DFT results

| formula | space group | functional | result |
|---|---|---|---|
| C₅H₅ClCuN₂O₃ | C2/c, monoclinic | HSE06 | sizes of the largest moments within atomic spheres (Cu) 0.72 μB |
| CsEu₂Cl₅ (cesium europium chloride) | I4/mcm, tetragonal | r2SCAN+rVV10 | electron effective mass 1.00 m_e |